Simulation summary

α-cristobalite SiO2(101) with a single-silanol density of 4.9 nm⁻², band of the bend of OH bonded to Si (mixed with the Si-O stretch of OH bonded to Si; one mode per cell) at the reacting site before the step O-Hf(OMe)3* + H2S → O-Hf(OMe)2(SH)* + MeOH (earlier: Hf(OMe)4 monomer binds at O-H and loses OMe as MeOH), cell area 1.6 nm² by DFT-PBEsol (remark: not checked against measurements; rough, from few k-points) → total in-plane IR intensity per cell (both components added) 170 km/mol